Computed values

1. AbbA BccB-stacked parallel GaS bilayer, +4% equibiaxial strain, bottom-up stacking notation, uppercase anions: HSE06 on r2SCAN+rVV10 geometries (remark: not checked against measurements) E$_{VBM}$ relative to the top-surface vacuum level, at k = Γ + 0.14(K − Γ) -6.291 eV, fraction of the VBM state localized on layer 1 from the bottom 51 %, fraction of the VBM state localized on layer 2 from the bottom 49 %, E$_{CBM}$(Γ) − E$_{vac}$ (top side) -4.051 eV, layer 1 character of the conduction-band minimum (bottom layer = 1) 47 %, layer 2 character of the conduction-band minimum (bottom layer = 1) 53 %
2. zircon (ZrSiO$_{4}$), phosphorus-on-silicon substitution paired with a fluorine-on-oxygen substitution, charge -1, spin 1/2, about C1 symmetry, nucleus: Zr with 7 O at 2.14 to 2.33 Å and 1 F at 2.18 Å, with the most spin: PBEsol on HSE06 geometries (remark: this charge is never the stable one) integrated spin magnetization in the atom's Voronoi volume 0.302 electrons
3. the aqueous cleavage of the Si-O bond of Si(CH3)F2-OSiH3 (a cluster model of a low-k organosilicate) by OH⁻, 3 further explicit waters, etchant at 1 mol/L, associative path: r2SCAN-D4/SMD//B3LYP-D4 (remark: this method missed its lab check) free energy of activation ΔG$_{act}$ (25 °C, max. rise from reactants or any prior minimum) 40.5 kJ mol⁻¹, log₁₀(k$_{TST}$/s⁻¹) per bond (25 °C, [etchant] = 1 M) 5.7
4. otherwise H-saturated Si(110) surface, those unreacted Si-H bonds that were held in place (7 per cell) around the step SiHCl3(g) → SiHCl2* + Cl* (at two bonded surface atoms (bare Ge and bare Ge)), supercell cross-section 1.3 nm²: finite-field PBEsol (remark: not checked against measurements; the product may have lower forms; each bond is taken as a local mode) sum of the infrared intensities of their stretching vibrations after the step, for light polarized along the surface normal 30 km/mol
5. RhAl (space group Pm-3m), Ag on Rh's site, rich limits set by the pure elements or spontaneous vacancies, ignoring other compounds: DFT (r2SCAN) (remark: not checked against measurements) dissolution energy of Ag from bulk Ag (Rh-rich) 2.79 eV, dissolution energy of Ag from bulk Ag (Al-rich) 1.01 eV
6. (111)-oriented polar orthorhombic Hf$_{0.5}$Zr$_{0.5}$O$_{2}$ (space group Pca2_1) between short-circuited (0001)-oriented ruthenium electrodes, 6 cation planes thick, ordered alloy, hcp Ru strained to fit the film, abrupt single-domain model, polarization counted from cubic fluorite, with Zr in place of all the outermost cations at its top interface, at the bottom electrode: LDA on r2SCAN+rVV10 geometries (remark: the same calculation in r2SCAN+rVV10 missed its lab check; includes any change in the interface's bonding) electron barrier change ΔΦ$_{n}$ upon polarization switching (away from the electrode minus toward it) -0.17 eV
7. CH3CHOH adsorbed on Pt(111): RPBE//rev-vdW-DF2 (remark: the same calculation in rev-vdW-DF2 missed its lab check) formation energy referenced to gas-phase CH$_{4}$, H$_{2}$O and H$_{2}$ 2.23 eV
8. CuBr (110), reaction Cu* + NH3(g) → Cu(NH3)* at a top Cu atom (originally bonded to 3 Br), 1.78 nm^2 surface supercell: r2SCAN+rVV10 (remark: not checked against measurements; the whole slab distorted, so it may not be the real surface) reaction energy of the ligand uptake step -0.91 eV
9. α-cristobalite SiO$_{2}$(101) with 4.9 F atoms per nm², ligand transfer F* + HCOOH → HCOO* + HF, which hands HCOO to a top Si atom (originally bonded to 3 O and 1 F), 1.63 nm^2 surface supercell: transition-state theory on ωB97M-V//r2SCAN+rVV10 (remark: r2SCAN+rVV10 missed its lab check on barriers; the products lie above the transition state) log10 of the rate in s⁻¹ at which a free site reacts over the barrier with the gas at 1 Torr, 150 °C -4.9, log10 of the rate in s⁻¹ at which a free site reacts over the barrier with the gas at 1 Torr, 250 °C -3.8, log10 of the rate in s⁻¹ at which a free site reacts over the barrier with the gas at 1 Torr, 350 °C -3.1, log10 k$_{ads}$→TS (s⁻¹) at 150 °C, adsorbed state as reactant 1.3, log10 k$_{ads}$→TS (s⁻¹) at 250 °C, adsorbed state as reactant 3.1, log10 k$_{ads}$→TS (s⁻¹) at 350 °C, adsorbed state as reactant 4.4
10. Al-terminated NiAl(100) with one Al atom in the surface plane replaced by Ti: RPBE on rescaled rev-vdW-DF2 geometries (remark: the same calculation in rev-vdW-DF2 missed its lab check on pure metals; the clean slab may be magnetic) E$_{f}$(Ti_Al) with respect to solid Ti and Al 0.30 eV
11. amorphous In-Ga-Zn oxide (In:Ga:Zn = 1:4:1), In atom (bonded to 6 O; 3.58 Å from the defect) at an O vacancy (charge 0; the missing O was bonded to 1 Ga and 2 Zn; nearest metals Zn at 1.5 Å, Ga at 1.7 Å, Zn at 1.9 Å, Ga at 3.2 Å and In at 3.6 Å): LAK on r2SCAN geometries (remark: such values missed their lab check, which had only other elements; a learned potential made the glass; includes a lasting rearrangement of the glass) ¹¹⁵In nuclear quadrupole coupling constant (C_Q) -113 MHz
12. CaSi$_{2}$ (calcium disilicide) (space group R$\bar{3}$m), randomly distributed substitutional Si on Ca sites, 6.1 defects per 100 lattice sites, i.e. 18% of the Ca sublattice: DFT (PBEsol) (remark: many defects may have changed form on relaxing; not fully relaxed) r.m.s. atomic displacement √⟨u²⟩ relative to the lattice sites 0.34 angstrom, largest principal lattice strain in any cell vs. the perfect crystal at the same volume (±2 points) 1.1 %
13. splitting of Al(CH$_{3}$)$_{3}$* into Al(CH$_{3}$)$_{2}$* and CH$_{3}$* on the aluminum-terminated (110) face of Al$_{3}$Ti already carrying 6.4 adsorbed iodine atoms per square nanometer, cell cross-section 1.4 nm^2: RPBE//rev-vdW-DF2 (remark: the layer has a lower arrangement that the search missed; the layer rearranges into a higher form than its reference, and a lower one may exist) TS energy vs. gas-phase reactant 1.53 eV
14. amorphous form of HfOF$_{2}$, reaction Hf(C2H5)3* + F* + Zn(C2H5)2(g) → Hf(C2H5)4* + ZnF(C2H5)(g) at a top Hf atom (originally bonded to 6 F), 1.39 nm^2 surface supercell: RPBE//r2SCAN+rVV10 (remark: not checked against measurements; one site of one small amorphous model) reaction energy of the ligand uptake step 2.58 eV
15. a-GaZnO (Ga:Zn = 1:5), Zn atom (bonded to 4 O; 3.39 Å from the defect) at an O vacancy (charge +2; the missing O was bonded to 2 Ga and 1 Zn; nearest metals Ga at 2.1 Å, Zn at 2.6 Å, Zn at 3.0 Å, Ga at 3.3 Å and Zn at 3.4 Å): DFT (r2SCAN) (remark: such values missed their lab check; a learned potential made the glass; the sign means little, as η is near 1) C_Q(⁶⁷Zn) -17.5 MHz, EFG tensor asymmetry 0.95
16. elementary reaction SiH$_{2}$I$_{2}$* → SiHI$_{2}$* + H* on the Si-terminated (111) surface of C54-phase TiSi$_{2}$ at a preadsorbed I coverage of 5.9 nm⁻², cell cross-section 1.36 nm^2: r2SCAN+rVV10//rev-vdW-DF2 (remark: the same calculation in rev-vdW-DF2 missed its lab check on clean surfaces' barriers; the layer has a lower arrangement that the search missed; the surface itself rearranges; only an estimate, as no saddle converged) activation energy from the adsorbed reactant 1.38 eV, TS energy vs. gas-phase reactant 0.88 eV
17. a-GaZnO (Ga:Zn = 2:1), O atom (bonded to 3 Ga; 3.05 Å from the defect) at interstitial H (charge -1; as a hydroxyl; nearest metals Ga at 2.4 Å, Zn at 2.4 Å, Zn at 2.5 Å, Ga at 3.0 Å and Ga at 3.4 Å): LAK on r2SCAN geometries (remark: such values missed their lab check; a learned potential made the glass; metals trap two of the electrons; includes a lasting rearrangement of the glass) ¹⁷O quadrupole coupling C_Q (eQV_zz/h) 5.49 MHz
18. the reaction SiHCl3* → SiHCl2* + Cl* on Ni-terminated δ-Ni2Si(100) (axes b < a < c) precovered with 5.7 Cl per nm², 1.05 nm² cell: harmonic transition-state theory on RPBE//rev-vdW-DF2 (remark: the barrier may be too high, as the path starts above the reactants' lowest state) log10 γ (reaction probability per gas-phase collision with the surface, no blocking by the layer, 300 °C) -17.3
19. IrSi (iridium monosilicide) (space group Pnma), nickel diffusion via vacancies, Si-substitutional, in a pair with V_Si, axes chosen so that c > a > b: optB86b-vdW on r2SCAN geometries (remark: the same calculation in r2SCAN missed its lab check; an upper bound) activation energy of diffusion at a fixed vacancy concentration 0.29 eV
20. H elimination from Mo((CH$_{3}$)$_{3}$CN)2Cl$_{2}$* to Mo(CH$_{3}$C(CH$_{2}$)(CH$_{3}$)N)((CH$_{3}$)$_{3}$CN)Cl$_{2}$* + H* on the Cl-covered (6.8 per nm²) (110) face of molybdenum, cell cross-section 1.75 nm^2: optB88-vdW//rev-vdW-DF2 (remark: the same calculation in rev-vdW-DF2 missed its lab check on clean surfaces' barriers) TS energy vs. gas-phase reactant -0.98 eV, E$_{TS}$(covered) − E$_{TS}$(clean), both relative to the gas phase 3.75 eV
21. pristine (110) surface of rutile TiO$_{2}$, ordered monolayer of the phosphonic acid C2H7O3P (R-PO(OH)2 → RPO3H* + H*, R = ethyl, H* on a surface anion), packing density 2.61 molecules/nm², 1 per supercell: optB88-vdW on rev-vdW-DF2 geometries (remark: not checked against measurements; sensitive to the slab's thickness) monolayer formation energy per molecule from the uncoated substrate and the vapor (negative values favorable) -2.86 eV
22. reconstructed bare monoclinic HfO$_{2}$(001), then sulfur-substituted (S for O, 8.5 per 100 Å²), recoil ejection of HfS4 from the surface, HfS$_{4}$ incl. shared ligands, outward surface-normal kick, 2 Hf-O, 7 S-Hf surface bonds, Hf 1.38 Å below the top atom, 1.06 nm² cell, 0 K: r2SCAN molecular dynamics (remark: not checked against measurements) residual outward E$_{trans}$ of escaped HfS$_{2}$ (est., E$_{recoil}$ = 17.59 eV) 0.55 eV, residual outward E$_{trans}$ of escaped HfS$_{2}$ (est., E$_{recoil}$ = 28.92 eV) 11.77 eV
23. a-GaZnO (Ga:Zn = 1:1), Ga atom (bonded to 4 O; 3.21 Å from the defect) at an O vacancy holding two H (charge +2; as one H on metal and a hydroxyl; the missing O was bonded to 2 Ga and 1 Zn; nearest metals Ga at 1.8 Å, Zn at 2.2 Å, Ga at 2.9 Å, Zn at 3.1 Å and Ga at 3.2 Å): DFT (r2SCAN) (remark: not checked against measurements; a learned potential made the glass; without the cell's charged background, about 0.2 eV higher per unit of positive charge; with the core hole its sign may differ) initial-state chemical shift of the Ga 1s binding energy from its mean in the defect-free film 0.03 eV, initial-state Ga 1s core-level binding energy shift relative to the same atom in the defect-free structure 0.04 eV
24. gas-phase reaction Al(iPr-amd)(CH3)2 → Al(CH3CH(CH3)NC(CH2)NCH(CH3)CH3)(CH3) + CH4, iPr-amd: N,N'-diisopropylacetamidinate: PBE0-D3(BJ) (remark: the same calculation in ωB97M-V missed its lab check on main-group barriers) activation entropy of an individual reaction step at 298 K and 1 bar -33 J/(mol K)
25. rutile GeO2 (space group P42/mnm), Cr on Ge's site, net spin 2 μB at charge 0 and 3 μB at charge -1: DFT (r2SCAN) (remark: such barriers missed their lab check, and real ones can be far lower) classical electron trapping barrier from configuration-coordinate potential energy curves, defect charge 0 before capture 0.11 eV, Marcus barrier for electron capture in charge state 0 0.12 eV, nonradiative hole capture barrier in the Marcus approximation, charge state -1 before capture 0.04 eV
26. a-InGaO (In:Ga = 1:1), O atom (bonded to 2 In and 2 Ga at 2.00 to 2.36 Å), pristine structure from quench run 6: DFT (r2SCAN) (remark: such values missed their lab check; a learned potential made the glass) ¹⁷O quadrupole coupling C_Q (eQV_zz/h) -3.43 MHz, EFG tensor asymmetry 0.87
27. Ga$_{2}$O$_{3}$ (gallium sesquioxide) (space group C2/m), (100) cleavage with H occupying interstitial sites on the fracture plane, β-Ga2O3 prototype (b shortest, a longest, β = 104°), H density 5.64 per nm² = 1 per in-plane primitive cell, neutral cell, interplanar spacing at the cut 1.83 Å, symmetric O termination: PBEsol on rescaled r2SCAN geometries (remark: not checked against measurements) change in work of separation per H solute atom vs. the undoped crystal, without surface relaxation -0.53 eV, peak cohesive stress in unrelaxed cleavage, approximated by the stress at r2SCAN's peak-stress opening 9.15 GPa, estimated change in peak cohesive stress (σ$_{max}$ − σ$_{max}$,pure)/σ$_{max}$,pure at the r2SCAN peak-traction opening -40.7 %
28. β-Si3N4(0001) with 6.0 NH2 and 6.0 NH per nm², after 6.0 exchanges per nm² of NH2 for Cl, one impact of a neutral 50 eV Ar atom, incident along the normal, on a line that passes 0.08 Å from H 0.7 Å above the top and 0.49 Å from N 0.1 Å below the top, slab at 0 K: r2SCAN molecular dynamics (remark: one trajectory, not a mean) final kinetic energy E$_{k}$ of the atoms left behind after a 266 fs simulation 6.30 eV, potential energy change at the end of the simulation (266 fs) 18.50 eV, energy lost to the surrounding solid (modeled as damping) by the end of the simulation at 266 fs 16.75 eV
29. clean Ir(111), ordered monolayer of the alcohol C18H38O (R-OH → RO* + ½ H2, R = octadecyl), packing density 3.93 molecules/nm², 1 per supercell: rev-vdW-DF2 (remark: not checked against measurements; a thicker slab probably binds a little more strongly) monolayer formation energy per molecule from the uncoated substrate and the vapor (negative values favorable) -1.55 eV, ΔE$_{rxn}$ per unit area (vs uncoated surface + gas, negative if exothermic) -6.1 eV/nm²
30. hydroxyl-covered (0001) face of alpha-Al$_{2}$O$_{3}$ bearing 15.3 bridged OH groups per square nanometre, C atom (in a molecule with no bond to the surface; bonded to 3 C and Ru; one of 2 alike) of intact adsorbed Ru(EtCp)2, adsorption density 0.73 nm⁻²: r2SCAN ΔSCF on r2SCAN+rVV10 geometries (remark: not checked against measurements) core-level C 1s binding-energy shift (relative to C bonded to 3 C and Ru in gaseous Ru(EtCp)2) -0.84 eV, initial-state part of the C 1s shift (relative to C bonded to 3 C and Ru in gaseous Ru(EtCp)2) -0.18 eV, final-state (screening) part of the C 1s shift (relative to C bonded to 3 C and Ru in gaseous Ru(EtCp)2) -0.66 eV
31. (2×1)-reconstructed Si$_{0.5}$Ge$_{0.5}$(100) with each dimer atom capped by a single Cl, surface Si atom (bonded to Cl and Si, and to 2 O of the adsorbate; 1.6 Å below the adsorbate-free surface's top heavy atom) beside reacted RuO4 (split into O2Ru (on Ge and Si), O (on Ge and Si) and O (on Si)), adsorption density 0.82 nm⁻²: PBEsol ΔSCF on r2SCAN+rVV10 geometries (remark: its lab check passed, but had no case like this; one random arrangement of the alloy; other products may be lower) Si 2p3/2 binding energy (referenced to the vacuum level of the adsorbate-free surface, calibrated to one measured line) 107.07 eV, Si 2p3/2 chemical shift referenced to the substrate's own Si 2p3/2 line 1.70 eV
32. wurtzite aluminium nitride (space group P6$_{3}$mc), platinum-on-aluminum substitution, charge 0, spin 3/2, about C3v symmetry, nucleus: N with 3 Al at 1.87 to 1.88 Å and 1 Pt at 2.09 Å, 2.09 Å from the atom with the most spin, mean of 3 alike: hybrid DFT (HSE06) isotropic hyperfine parameter A$_{iso}$ of ¹⁴N 7.49 MHz, axial part b of the ¹⁴N hyperfine interaction (A∥ = a$_{iso}$ + 2b) 3.14 MHz, e²Qq/h (¹⁴N) 2.56 MHz, asymmetry parameter of the electric-field-gradient (EFG) tensor 0.01, integrated spin magnetization in the atom's Voronoi volume 0.293 electrons, s-orbital spin population in the atom's PAW sphere 0.011 electrons